Calculations on diffusion of the N vacancy along the Σ5 (310)[001] symmetric tilt grain boundary in rock-salt TiN with DFT (r2SCAN) (remark: not checked against measurements) yield an energy change on moving the defect from bulk TiN to the boundary (negative if energetically favourable) of -0.36 eV.
With HSE06 on r2SCAN geometries, we obtain for a Ga atom (bonded to 5 O; 3.44 Å from the defect) at interstitial H (charge -1; as H on metal; nearest metals Ga at 1.7 Å, Ga at 1.9 Å, In at 3.3 Å, Ga at 3.4 Å and Ga at 3.4 Å) in non-crystalline In-Ga oxide of metal composition In:Ga = 1:2 (remark: such values missed their lab check; a learned potential made the glass; usually not the lowest form at this charge) a C_Q (e²qQ/h) of ⁷¹Ga of -16.1 MHz.
Calculations on the Pt_Ni-H_i pair in orthorhombic NiSi (Pnma, No. 62) (MnP prototype, 96 atoms in the defect-free supercell) with RPBE on rescaled r2SCAN geometries (remark: not checked against measurements) yield an E$_b$ of the most stable configuration found (E$_b$ > 0 for attraction) of 0.025 eV.
Calculations on the etch step (*O)2SiF2 + HCl(g) → (*O)SiClF2 + *OH (HCl breaking the Si-O back bond; once the site has reacted with 1 HF) on α-quartz SiO$_2$(10$\bar{1}$0) surface with 7.6 vicinal Si-OH groups per nm² (simulation box with 1.31 nm² in-plane area) with transition-state theory on HSE06-D3(BJ)//r2SCAN+rVV10 with a CCSD(T) cluster correction (remark: r2SCAN+rVV10 missed its lab check on barriers) yield a log10(r/s⁻¹) for barrier crossing per vacant site from the gas at 1 Torr and 25 °C of -22.3, a log10(r/s⁻¹) for barrier crossing per vacant site from the gas at 1 Torr and 250 °C of -11.9, a log10(r/s⁻¹) for barrier crossing per vacant site from the gas at 1 Torr and 600 °C of -6.3, a log10(k/s⁻¹) for barrier crossing from the adsorbed state at 25 °C of -18.0, a log10(k/s⁻¹) for barrier crossing from the adsorbed state at 250 °C of -5.3 and a log10(k/s⁻¹) for barrier crossing from the adsorbed state at 600 °C of 1.4.
Calculations on Ir in place of one Al atom in the top plane of the Al/Ir-terminated IrAl(110) surface with r2SCAN+rVV10 on rescaled rev-vdW-DF2 geometries (remark: the same calculation in rev-vdW-DF2 missed its lab check on pure metals) yield a formation energy of substitutional Ir on the Al site (referenced to the elemental solids) of 3.21 eV and an impurity segregation energy, E(this site) − E(same site type 4.4 Å deep) of -1.20 eV.
Calculations on Ti(NMe2)4 adsorbed on Ge(100)-(2×1), with one OH and one H on each dimer, and every OH on the same side of the row (coverage 0.78 × 10¹⁴ cm⁻², molecular state) with rev-vdW-DF2//r2SCAN+rVV10 (remark: not checked against measurements; at best metastable, as a reacted form is lower in r2SCAN+rVV10) yield an adsorption energy E$_{ads}$ (negative = exothermic) of -0.86 eV.
With r2SCAN+rVV10, we obtain for a surface Ti atom (bonded to 5 O, and to F of the adsorbate; 0.8 Å below the adsorbate-free surface's top heavy atom; one of 2 alike) beside intact adsorbed hexafluorobutadiene on bare (101) surface of anatase TiO$_2$ (areal coverage of 0.86 per square nanometer) (remark: at best metastable, as a reacted form is lower) a d$_{min}$(Ti–O) of 1.79 angstrom, a longest Ti–O bond of 2.04 angstrom and a titanium–fluorine bond distance to the adsorbate of 2.42 angstrom.
Calculations on the reaction Mo(cyclo[CCHCHCHCH])* → Mo* + cyclo[CCHCHCHCH]* on Si-terminated hexagonal MoSi2(10-11) with optB88-vdW//rev-vdW-DF2 (remark: this method puts whole depositions too far uphill) yield an energy change of the surface reaction, each species adsorbed on its own of 1.39 eV.
Calculations on the reaction Sn* + 4 F* + 4 HI(g) → Sn vacancy + SnI4(g) + 4 HF(g) at a top Sn atom (originally bonded to 5 O and 1 F) on fluorine-terminated rutile SnO$_2$(110) at 9.3 F nm⁻² (periodic surface cell, 1.29 nm² in area) with rev-vdW-DF2//r2SCAN+rVV10 (remark: r2SCAN+rVV10 missed its lab check on which materials etch; sensitive to the slab's thickness) yield an overall ΔE per removed atom of 2.14 eV.
With ωB97X-D3(BJ), we obtain for the gas-phase oxidative addition NiCl2 + SiH2Cl2 → NiH(SiHCl2)Cl2 (remark: spin-contaminated; a species has a lower, rearranged form; a species is a high-lying singlet, not what would really form) a r_Si–H (broken bond, product geometry) of 3.95 angstrom, a Mayer bond order between the formerly bonded Si and H atoms in the product of 0.05, a length of the newly formed Ni–Si bond in the product of 2.40 angstrom, a Mayer bond order of the new Ni-Si bond in the product of 0.51, a length of the newly formed Ni–H bond in the product of 1.55 angstrom and a Mayer bond order of the new Ni-H bond in the product of 0.58.
With rev-vdW-DF2, we obtain for the band of the C-H stretch of CH2 bonded to C and N (the higher in wavenumber of 2 such; 3 modes per cell) at the reacting site after the step N-H* + Hf(NEtMe)4 → N-Hf(NEtMe)3* + HNEtMe on Si(100)-2×1 saturated with one NH$_2$ and one H per dimer (NH$_2$ groups aligned on one side of the row) (computational cell 1.2 nm² in area) (remark: not checked against measurements; the product may have lower forms) an infrared intensity per cell for polarization perpendicular to the surface of 5.1 km/mol.
With LAK on r2SCAN geometries, we obtain for an O atom (bonded to 3 In, 1 Ga and 1 Zn at 1.97 to 2.60 Å) in amorphous In-Ga-Zn oxide (In:Ga:Zn = 4:1:1) (defect-free, quenched sample 5) (remark: such values missed their lab check; a learned potential made the glass) a ¹⁷O QCC (C_Q) of 1.76 MHz.
Calculations on one Ar atom in amorphous MgSiO3 (at one cell's bottleneck, in a ring of 3 Mg, 3 Si and 6 O atoms, centred 2.03 Å from the nearest atom of the undisturbed glass, closest contact Ar to O 2.60 Å, at the transition state) with r2SCAN+rVV10 (remark: a learned potential made the glass; bonds of the glass change; one of the path's saddles is unconfirmed, so the barrier may be too low; a lower path may be missing) yield a highest harmonic frequency of the guest (host atoms fixed) of 250 cm-1 and a harmonic vibrational frequency of the guest's 2nd highest mode with the glass atoms frozen of 200 cm-1.
Calculations on an In-on-Hf substitution paired with a Sc-on-Hf substitution in baddeleyite-type HfO$_2$ (charge -1, spin 1/2, about C1 symmetry, nucleus: O with 2 Hf at 2.02 to 2.09 Å and 1 In at 2.10 Å, 2.67 Å from the atom with the most spin) with hybrid DFT (HSE06) (remark: a lower, rearranged state exists) yield a ¹⁷O HFC principal value A$_{ii}$ (lowest in magnitude) of -1.42 MHz, a principal component of A(¹⁷O) with the second-largest magnitude of -1.54 MHz, a principal component of A(¹⁷O) with the largest absolute value of -17.0 MHz and a core-polarization contribution to the ¹⁷O isotropic hyperfine coupling constant of 4.16 MHz.
With binary-encounter-Bethe (BEB) theory on G0W0 levels//ωB97X-D3(BJ), we obtain for gaseous SbCl3(NH3) (name: amminetrichloroantimony) (remark: not checked against measurements) a σ$_{ion}$ (total, electron impact, 70 eV) of 18.6 Å², a σ$_{ion}$ (total, electron impact, 100 eV) of 17.6 Å², a σ$_{ion}$ (total, electron impact, 200 eV) of 13.3 Å², a σ$_{ion}$ (total, electron impact, 500 eV) of 7.55 Å² and a σ$_{ion}$ (total, electron impact, 1000 eV) of 4.51 Å².
Calculations on S on O's site in HfZrO4 (Pc) (on the O site with 2 Hf + 1 Zr neighbours at a mean 2.11 Å, net spin 0 μB at charge +2 and 1 μB at charge +1, in a metastable form at charge +1) with hybrid DFT (HSE06) (remark: a lower electronic state was found; one charge is never the lowest (negative U); such values missed their lab check) yield a reorganisation energy λ for q = +2, starting at the q = +1 equilibrium geometry of 2.63 eV and a reorganisation energy λ for q = +1, starting at the q = +2 equilibrium geometry of 2.78 eV.
Calculations on a B-on-Ga substitution paired with a Fe-on-Ga substitution in wurtzite GaN (P6$_3$mc, No. 186) (charge +1, spin 3, about C1 symmetry, nucleus: Ga with 4 N at 1.95 to 1.96 Å, 3.23 Å from the atom with the most spin) with hybrid DFT (HSE06) (remark: a state with opposed spins is lower; not HSE06's ground state) yield a ⁶⁹Ga quadrupolar coupling constant C$_Q$ of -2.73 MHz, a η$_Q$ of 0.23, a net unpaired spin inside the atomic Voronoi polyhedron of 0.010 electrons, an integrated s spin density inside the atomic PAW sphere of 0.002 electrons, a p contribution to the site's PAW-sphere spin magnetisation of 0.005 electrons and a d-projected spin magnetization within the atom's PAW sphere of 0.004 electrons.
Calculations on a bilayer of WSiGeN4 (N-Ge-N-W-N-Si-N from the bottom) on MoSi2N4 in AbBcBbA CaAbAaC stacking (sites lettered from the bottom, anions in capitals, strained to a common lattice) with DFT-LDA (remark: not checked against measurements) yield a calculated energy band gap of 1.51 eV.
With DFT (r2SCAN), we obtain for a Rh-on-Ge substitution in rutile GeO$_2$ (P4$_2$/mnm, No. 136) (total spin moment of 2 μB in the +1 charge state and 1 μB in the 0 charge state) (remark: such values missed their lab check) a PL band width W(0 K) for electron capture by the +1 state of 0.52 eV.
With r2SCAN+rVV10//rev-vdW-DF2, we obtain for the reaction Rh(EtCp)(CO)2* → Rh(cyclo[C(CHCH3)CHCHCHCH])(CO)2* + H* on Rh(111) precovered with 1.3 (EtCp) per nm² (1.57 nm² cell) (remark: the same calculation in rev-vdW-DF2 missed its lab check on clean surfaces' barriers; the slab's lower magnetic state isn't used) a transition-state energy relative to the adsorbed reactant of 0.55 eV and a TS energy vs. gas-phase reactant of -3.41 eV.
With rev-vdW-DF2, we obtain for Ir(CH2CHCH2)(CO)3 adsorbed on Ir(111) precovered with 5.6 CO per nm² (1.61 nm² cell) (remark: this method missed its lab check on clean surfaces; a bond is so stretched that an adsorbate may be little more than its pieces; a ligand is bound by another atom than usual; an adsorbed state may be short-lived; it may split as it lands) a weakening of adsorption relative to the clean surface (positive if weaker) of 0.66 eV.
Calculations on wurtzite ZnO with Li on 4.17% of the cation sites and compensating vacancies on 2.08% of the O sites (stress-free, one quasi-random Zn46Li2O47 cell) with DFT (PBEsol) (remark: not checked against measurements) yield an a-axis length of 3.235 angstrom and a c-axis lattice parameter of 5.211 angstrom.
With HSE06 on r2SCAN geometries, we obtain for Zn$_2$SnO$_4$ (P$_{4122}$) with 12.5% Al substitution for Zn (3.1×10²¹ cm⁻³) (ordered array of neutral impurities, 6 nearest-neighbor O, pure host's r2SCAN lattice, spin-orbit coupling neglected) (remark: this method missed its lab check) an electron effective mass from the plasma frequency of 0.571 m_0 and a ħω_p of 2.73 eV.
With HSE06 on r2SCAN geometries, we obtain for an O atom (bonded to 2 Ga and 1 Zn; 2.79 Å from the defect) at an O vacancy holding one H (charge -1; as H on metal; the missing O was bonded to 1 Ga and 3 Zn; nearest metals Zn at 1.9 Å, Zn at 2.0 Å, Ga at 2.1 Å, Zn at 2.7 Å and Ga at 2.8 Å) in amorphous indium gallium zinc oxide with an atomic ratio of In:Ga:Zn = 1:3:6 (remark: such values missed their lab check; a learned potential made the glass; metals trap two of the electrons, and in HSE06 such forms are almost never as stable as charge +1) a ¹⁷O QCC (C_Q) of 5.14 MHz.